DFT results

Calculations on adsorbed CH3CH(CH2)NC(CH3)NCH(CH3)CH3 on Al-terminated θ-CuAl2(001) with rev-vdW-DF2 (remark: this method missed its lab check) yield a formation energy (gas-phase references: CH4, NH3, H2) of 5.09 eV.
With optB88-vdW//rev-vdW-DF2, we obtain for adsorbed AlHBr on the Al-terminated γ-TiAl(110) surface (remark: the same calculation in rev-vdW-DF2 missed its lab check; some starts fell apart, so it may be short-lived) a formation energy using bulk aluminum and the gas-phase HBr molecule as references of -2.18 eV.
Calculations on an O vacancy filled by one H in amorphous In-Ga-Zn oxide, In:Ga:Zn atomic ratio 3:1:1 (mean across sites, E_F at CBM, reservoirs ½O2 and ½H2) with HISS (remark: a learned potential made the glass; not checked against measurements; some of its traps are shallow in r2SCAN, and may ionise in a larger cell) yield a defect formation energy E^f[X^q] for q = -1 of 4.77 eV.
With optB88-vdW//rev-vdW-DF2, we obtain for TaNI2 adsorbed on N-terminated ε-TaN(10-11) (remark: the same calculation in rev-vdW-DF2 missed its lab check; some starts fell apart, so it may be short-lived) an energy of formation from Ta(s), HI(g), NH3(g) and H2(g) of -5.88 eV.
With HISS, we obtain for the O-site Cl dopant in a-InGaZnO4 (3 K/ps quench) (O site, original bond lengths 1.99 Å (Zn), 2.03 Å (In), 2.05 Å (In), Fermi energy at the CBM, relative to ½Cl2 and ½O2) (remark: a learned potential made the glass; not checked against measurements; one site in one model) a defect formation energy E^f[X^q] for q = +1 of 1.85 eV.
With rev-vdW-DF2, we obtain for AlH* on W(110) (remark: this method missed its lab check) a formation energy using bulk aluminum and the gas-phase H2 molecule as references of -0.99 eV.
With r2SCAN+rVV10//rev-vdW-DF2, we obtain for CH2CH2CH2C* on Ru(0001) (remark: the same calculation in rev-vdW-DF2 missed its lab check) a ΔE_f [CH4(g)/H2(g) reference] of 2.40 eV.
Calculations on Hf(HN(CH3)2)(N(CH3)2)(NH) adsorbed on Hf/N-terminated HfN(100) with RPBE//rev-vdW-DF2 (remark: the same calculation in rev-vdW-DF2 missed its lab check; the program warned about an electronic state) yield an energy of formation from Hf(s), CH4(g), NH3(g) and H2(g) of 2.86 eV.
Calculations on interstitial O near the interface of HfO2/SiO2 on Si(001) (0.6 Å into the Si from interface 1, the upper (001) face of Si against SiO2, bonded to 2 Si at charge 0, bonded to 2 Si at charge -2, Fermi level at the VBM of Si, against O2 molecules) with HISS (remark: one site in one model; not converged with the cell's size; not checked against measurements) yield an E^f (q = 0) of -4.79 eV.
With r²SCAN, we obtain for a molecule of O2 occupying an interstice in an amorphous oxide of In and Ga in the atomic ratio 1:1 (site beside a cavity, triplet O2 when q = 0, no metal–O bond at either end, n-type limit with E_F at the CBM, vs. O2 gas) (remark: a learned potential made the glass; not checked against measurements, and a related check on crystals missed; without dispersion; one site in one model) a defect formation energy E^f[X^q] for q = 0 of 0.42 eV, a defect formation energy E^f[X^q] for q = -1 of 0.01 eV and a defect formation energy E^f[X^q] for q = -2 of -0.24 eV.
Calculations on an O vacancy near the interface of monoclinic HfO2(001) on amorphous SiO2 (6.2 Å into the amorphous SiO2 from interface 2, at a site bonded to 2 Si, Fermi level at the VBM of monoclinic HfO2, against O2 molecules) with HSE06 (remark: one site in one model; not checked against measurements) yield an E^f (q = 0) of 5.54 eV.
With optB88-vdW//rev-vdW-DF2, we obtain for CH3C(CH)O* on Ir(211) (remark: the same calculation in rev-vdW-DF2 missed its lab check) a formation energy (gas-phase references: CH4, H2O, H2) of 1.75 eV.
With RPBE, we obtain for Cu vacancy in Cu (Fm-3m) (in a larger cell of 256 sites) (remark: the same calculation in r2SCAN missed its lab check on diffusion in compounds, but not in pure metals) an E_form of 1.01 eV.
Calculations on surface-bound Rh(CF3C(O)CC(CF3)O) on rhodium (111) with rev-vdW-DF2 (remark: this method missed its lab check) yield a formation energy E_f with respect to solid rhodium and gaseous H2O, CH4, HF and H2 of 10.19 eV.
With HSE06, we obtain for interstitial O in a non-crystalline In-Ga-Zn mixed oxide (In:Ga:Zn = 2:1:3 by moles of metal) (at a site where it rests at charge 0 as a peroxide ion, with O bonded to Zn at 1.90 Å, Zn at 2.05 Å, and O bonded to Zn at 2.08 Å, Zn at 2.12 Å, In at 2.14 Å, Fermi level at the conduction band minimum, against ½O2) (remark: a learned potential made the glass; not checked against measurements, and a related check on crystals missed; one site in one model) a defect formation energy E^f[X^q] for q = 0 of 0.85 eV and a defect formation energy E^f[X^q] for q = -2 of -1.11 eV.
Calculations on fluorine interstitial (F_i) in amorphous Ga-Zn oxide with Ga:Zn = 1:2 (site where it relaxes to a fluoride ion in charge state -1, F coordinated to two Zn atoms at 2.03 and 2.16 Å, E_F at the CBM, relative to ½F2) with HSE06 (relaxed in HSE06) (remark: a learned potential made the glass; not checked against measurements; one site in one model) yield a defect formation energy E^f[X^q] for q = -1 of -3.19 eV.
Calculations on SiCl3* on Mo(110) with r2SCAN+rVV10//rev-vdW-DF2 (remark: the same calculation in rev-vdW-DF2 missed its lab check; some starts fell apart, so it may be short-lived) yield a formation energy (gas-phase references: HCl, SiH4, H2) of -4.69 eV.
Calculations on CH3N(C)CH2CH2N(CH3)CH3 adsorbed on Al/Ni-terminated NiAl(110) with rev-vdW-DF2 (remark: this method missed its lab check) yield a formation energy (gas-phase references: CH4, NH3, H2) of 5.75 eV.
Calculations on SiFI2 on the Ni/Si-terminated (111) surface of NiSi with RPBE//rev-vdW-DF2 (remark: the same calculation in rev-vdW-DF2 missed its lab check) yield a formation energy w.r.t. HF(g) + SiH4(g) + HI(g) + H2(g) of -2.76 eV.
Calculations on F on O's site in amorphous In-Zn oxide (In:Zn = 1:2) (at an O site originally bonded to Zn at 1.99 Å, In at 2.17 Å, In at 2.19 Å, In at 2.35 Å, Fermi level at the conduction band minimum, against ½F2 and ½O2) with HSE06 (remark: a learned potential made the glass; not checked against measurements; one site in one model) yield a defect formation energy E^f[X^q] for q = +1 of -1.46 eV and a defect formation energy E^f[X^q] for q = -1 of 1.33 eV.
Calculations on amorphous indium zinc oxide (1:5 In:Zn) with one O replaced by N (replacing O that was bonded to Zn at 1.96, 1.99, 2.01 and 2.09 Å, Fermi energy at the conduction band edge, with respect to ½N2 and ½O2) with HSE06 (relaxed in HSE06) (remark: a learned potential made the glass; not checked against measurements, and a related check on crystals missed; one site in one model) yield a defect formation energy E^f[X^q] for q = +1 of 4.97 eV, a defect formation energy E^f[X^q] for q = 0 of 4.58 eV and a defect formation energy E^f[X^q] for q = -1 of 3.87 eV.
With r²SCAN, we obtain for amorphous indium zinc oxide (2:1 In:Zn) with one O replaced by N (replacing O that was bonded to In at 2.07, 2.15, 2.23 and 2.52 Å, Fermi energy at the conduction band edge, with respect to ½N2 and ½O2) (remark: a learned potential made the glass; not checked against measurements, and a related check on crystals missed; a single hole may be bound too weakly; one site in one model) a defect formation energy E^f[X^q] for q = 0 of 4.59 eV.
Calculations on Ni(PF3)2 adsorbed on the Si-terminated NiSi2(111) surface with rev-vdW-DF2 (remark: this method missed its lab check) yield an energy of formation from Ni(s), HF(g), PH3(g) and H2(g) of -4.72 eV.
Calculations on TiH adsorbed on N/Ti-terminated TiN(100) with rev-vdW-DF2 (remark: this method missed its lab check) yield a formation energy using bulk titanium and the gas-phase H2 molecule as references of 1.50 eV.